Computed values

We ran r²SCAN on Mg5Pd3 (Cmmm) and found that its ΔEf is -0.54 eV per atom.

When MoNi7 (P-6m2) is calculated with SevenNet-l3i5 (machine-learned potential), the ΔEf is -0.07 eV per atom.

We ran GGA-PBEsol on Sc3Zn (Pm-3m) and found that its ΔEf is -0.11 eV per atom.

When Hf2MoC2N (Imm2) is calculated with PET-MAD-S 1.6 (machine-learned potential), the ΔEf is -1.01 eV per atom.

We ran rMS-RPBEl on PdHCl6 (C2/m) (remark: doubtful: it includes the strain energy of another functional's geometry) and found that its ΔEf is -0.02 eV per atom.

When Mg2HgSe2Te (Cm) is calculated with optPBE-vdW, the ΔEf is -0.81 eV per atom.

When CuRhF6 (P-31c) is calculated with GAM (remark: doubtful: it includes the strain energy of another functional's geometry), the ΔEf is -1.52 eV per atom.

We ran r²SCAN on Pd6SiC2 (P-6) and found that its ΔEf is 0.23 eV per atom.

When MnPd3Ag4 (Immm) is calculated with MACE-MPA-0 (machine-learned potential), the ΔEf is -0.11 eV per atom.

When Cu2ZnTiSe4 (I-42m) is calculated with SCAN+rVV10 (remark: doubtful: it includes the strain energy of another functional's geometry), the ΔEf is -0.65 eV per atom.

We ran GGA-PBEsol on Pb3SnZnTe5 (R3m) and found that its ΔEf is -0.29 eV per atom.

We ran mBEEF on Co3Pt2Si5 (P4/mmm) (remark: doubtful: it includes the strain energy of another functional's geometry) and found that its ΔEf is -0.26 eV per atom.

When K2YAsO4 (P2/m) is calculated with SCAN+rVV10 (remark: doubtful: it includes the strain energy of another functional's geometry), the ΔEf is -2.20 eV per atom.

When RbCoF3 (P4/mmm) is calculated with SCAN (remark: doubtful: it includes the strain energy of another functional's geometry), the ΔEf is -2.56 eV per atom.

We ran r²SCAN on Ti3ZrRu4 (C2/m) and found that its ΔEf is -0.78 eV per atom.

We ran MS-B86bl on Ti5WZn2 (I4/mmm) and found that its ΔEf is -0.10 eV per atom.

When BaMn2Al2 (I4/mmm) is calculated with HSE, the ΔEf is -0.04 eV per atom.

When SnGe2SeTe2 (Immm) is calculated with LAK (remark: doubtful: it includes the strain energy of another functional's geometry), the ΔEf is 0.03 eV per atom.

We ran r²SCAN on CaSiCl6 (Fm-3m) and found that its ΔEf is -1.59 eV per atom.

When OsCo5Ga6 (Immm) is calculated with r²SCAN, the ΔEf is -0.17 eV per atom.

We ran HSE on Cs5AuO2Te (P4/mmm) and found that its ΔEf is -1.06 eV per atom.

We ran HSE06+D3(BJ) on Ti2VS2Se4 (P3m1) (remark: doubtful: it includes the strain energy of another functional's geometry) and found that its ΔEf is -1.07 eV per atom.

When CaNiN (P42/mmc) is calculated with r²SCAN, the ΔEf is -0.76 eV per atom.

We ran RPA@r²SCAN on ScGa2 (P6/mmm) and found that its ΔEf is -0.56 eV per atom.

When Sr2SnSb2 (Immm) is calculated with vdW-DF3-opt1 (remark: doubtful: it includes the strain energy of another functional's geometry), the ΔEf is -0.82 eV per atom.

We ran PET-MAD-S 1.6 (machine-learned potential) on RbGeCl3 (Cmcm) and found that its ΔEf is -1.44 eV per atom.

When KAuSe (P4/nmm) is calculated with HSE (remark: doubtful: it includes the strain energy of another functional's geometry), the ΔEf is -0.55 eV per atom.

We ran optB88-vdW on AgHSe (Cc) and found that its ΔEf is 0.02 eV per atom.

When Co8Pd3 (C2/m) is calculated with GGA-PBEsol, the ΔEf is 0.08 eV per atom.

We ran r²SCAN on PbMoF6 (I4/m) and found that its ΔEf is -2.63 eV per atom.

We ran PET-MAD-S 1.6 (machine-learned potential) on YGa12 (Fm-3m) and found that its ΔEf is 0.00 eV per atom.

We ran GGA-PBEsol on Ru4SiGe (Pmn21) and found that its ΔEf is -0.27 eV per atom.